DFT results

Hf<sub>2</sub>Mn<sub>3</sub>Ga in R-3m, neutral manganese-on-gallium antisite, supercell size: 24 atoms, reference: pure elements
functional: DFT-LDA
remark: doubtful: it includes the strain energy of another functional's geometry
energy of formation: 0.4 eV

CoPdSi in P4/nmm, neutral missing silicon atom, supercell size: 24 atoms, reference: pure elements
functional: r²SCAN+rVV10
energy of formation: 2.2 eV

SrMgPd5P2 in P4/mmm, neutral Mg-on-P antisite, 36-atom cell, from the pure elements
functional: GGA-PBEsol
energy of formation: 1.7 eV

PtSe in P42/m, neutral Pt interstitial, 32-atom cell, Pt-rich
functional: HSE06 hybrid DFT
remark: doubtful: it includes the strain energy of another functional's geometry
energy of formation: 3.2 eV

MgCdZn<sub>2</sub>O<sub>4</sub> in Pmm2, neutral missing zinc atom, supercell size: 32 atoms, reference: pure elements
functional: TM
remark: doubtful: it includes the strain energy of another functional's geometry
energy of formation: 5.8 eV

SnGe4SiN8 in F-43m, neutral O interstitial, 28-atom cell, from the pure elements
functional: MACE-MPA-0 (machine-learned potential)
energy of formation: 0.6 eV

Ti<sub>2</sub>PtSi<sub>2</sub> in P4/mbm, neutral missing titanium atom, supercell size: 30 atoms, reference: pure elements
functional: HSE06 hybrid DFT
remark: doubtful: it includes the strain energy of another functional's geometry
energy of formation: 2.4 eV

Zr2PdNi3In2 in P-4m2, neutral Ni vacancy (site 3 of 3), 32-atom cell, from the pure elements
functional: PET-OMat-S (machine-learned potential)
energy of formation: 0.8 eV

Zr2Ti3NbN6 in Pmm2, neutral N vacancy (site 6 of 6), 48-atom cell, from the pure elements
functional: r2SCAN meta-GGA
energy of formation: 2.6 eV

BaSr<sub>2</sub>InO in P4/mmm, neutral missing strontium atom, supercell size: 30 atoms, reference: pure elements
functional: r2SCAN meta-GGA
energy of formation: 1.3 eV

TiNi<sub>9</sub>Si<sub>2</sub> in P4/mmm, neutral missing nickel atom (site 2 of 4), supercell size: 48 atoms, reference: pure elements
functional: DFT-LDA
remark: doubtful: it includes the strain energy of another functional's geometry
energy of formation: 1.9 eV

La<sub>2</sub>YSb<sub>2</sub> in P4/mbm, neutral carbon interstitial, supercell size: 30 atoms, reference: pure elements
functional: r2SCAN meta-GGA
energy of formation: -0.7 eV

BaCaSbBr in R-3m, neutral missing calcium atom, supercell size: 32 atoms, reference: pure elements
functional: SevenNet-0 (machine-learned potential)
energy of formation: 2.4 eV

InSeS in P21/c, neutral Se vacancy, 24-atom cell, from the pure elements
functional: r2SCAN meta-GGA
energy of formation: 1.0 eV

Hf2VZn in P4/mmm, neutral Zn-on-V antisite, 32-atom cell, from the pure elements
functional: r2SCAN meta-GGA
remark: doubtful: the cells may be in different spin or electronic states, so their differences needn't come from the stated change
energy of formation: -3.1 eV

Ca<sub>2</sub>PdCuAl<sub>4</sub> in Amm2, neutral missing palladium atom, supercell size: 32 atoms, reference: pure elements
functional: SevenNet-0 (machine-learned potential)
energy of formation: 2.3 eV

TiMo<sub>7</sub> in P4/mmm, neutral titanium-on-molybdenum antisite (site 4 of 4), molybdenum-rich, 32 atoms/cell
functional: GGA-PBEsol
energy of formation: 0.5 eV

Sr<sub>2</sub>PdNi<sub>3</sub>Sn<sub>4</sub> in P-4m2, neutral nickel-on-tin antisite (site 3 of 3), supercell size: 30 atoms, reference: pure elements
functional: GGA-PBEsol
energy of formation: 1.9 eV

Mo<sub>2</sub>S<sub>3</sub>Te in P2/m, neutral missing sulfur atom (site 3 of 3), supercell size: 24 atoms, reference: pure elements
functional: HSE06+D3(BJ)
remark: doubtful: it includes the strain energy of another functional's geometry
energy of formation: 3.9 eV

MnFeSi<sub>2</sub> in P4/mmm, neutral manganese-on-silicon antisite, supercell size: 32 atoms, reference: pure elements
functional: r²SCAN+rVV10
remark: doubtful: it includes the strain energy of another functional's geometry
energy of formation: -0.4 eV

Mg3BN3 in P4/mmm, neutral Mg vacancy (4-fold site), 56-atom cell, from the pure elements
functional: DFT-LDA
remark: doubtful: it includes the strain energy of another functional's geometry
energy of formation: 4.9 eV

Zr<sub>3</sub>Ti<sub>3</sub>Au<sub>2</sub> in Pmm2, neutral missing gold atom (site 1 of 2), supercell size: 32 atoms, reference: pure elements
functional: GGA-PBEsol
energy of formation: 4.3 eV

Mo<sub>2</sub>NiAl<sub>9</sub> in P1, neutral aluminum-on-molybdenum antisite (next to 9 Al and 3 Ni), supercell size: 36 atoms, reference: pure elements
functional: GGA-PBEsol
energy of formation: -0.2 eV

CoCuO<sub>3</sub> in R-3, neutral missing cobalt atom, supercell size: 40 atoms, reference: pure elements
functional: r2SCAN meta-GGA
remark: doubtful: the cells may be in different spin or electronic states, so their differences needn't come from the stated change
energy of formation: 3.9 eV

La<sub>2</sub>Zn<sub>2</sub>Al<sub>3</sub> in P2<sub>1</sub>/m, neutral missing aluminum atom (9-fold site), supercell size: 28 atoms, reference: pure elements
functional: HSE06 hybrid DFT
remark: doubtful: it includes the strain energy of another functional's geometry
energy of formation: 1.7 eV

TaWS<sub>2</sub>Se<sub>2</sub> in P3m1, neutral sulfur-on-tungsten antisite, supercell size: 24 atoms, reference: pure elements
functional: PET-OMAD-S (machine-learned potential)
remark: doubtful: it includes the strain energy of another functional's geometry
energy of formation: 5.1 eV

ScRhNi<sub>2</sub>B in P4/mmm, neutral missing rhodium atom, supercell size: 30 atoms, reference: pure elements
functional: HSE06 hybrid DFT
remark: doubtful: it includes the strain energy of another functional's geometry
energy of formation: 0.9 eV

WTi<sub>2</sub>IrO<sub>8</sub> in Cmm2, neutral missing oxygen atom (site 4 of 4), supercell size: 24 atoms, reference: pure elements
functional: HSE06 hybrid DFT
remark: doubtful: it includes the strain energy of another functional's geometry
energy of formation: 4.2 eV

Cr<sub>3</sub>HfTi<sub>2</sub>N<sub>6</sub> in P3m1, neutral missing nitrogen atom (site 4 of 6), supercell size: 48 atoms, reference: pure elements
functional: r2SCAN meta-GGA
energy of formation: 2.8 eV

HfRh<sub>6</sub>Ge<sub>3</sub>P in P-6m2, neutral missing rhodium atom (11-fold site), supercell size: 33 atoms, reference: pure elements
functional: r²SCAN+D3(BJ)+SOC
remark: doubtful: it includes the strain energy of another functional's geometry
energy of formation: 1.6 eV

HfRe<sub>3</sub>S<sub>4</sub>Te<sub>4</sub> in R3m, neutral tellurium-on-rhenium antisite, supercell size: 24 atoms, reference: pure elements
functional: MACE-MPA-0 (machine-learned potential)
energy of formation: 2.7 eV

YAu<sub>4</sub>Sn in P4/mmm, neutral missing tin atom, supercell size: 24 atoms, reference: pure elements
functional: rMS-RPBEl
remark: doubtful: it includes the strain energy of another functional's geometry
energy of formation: 1.3 eV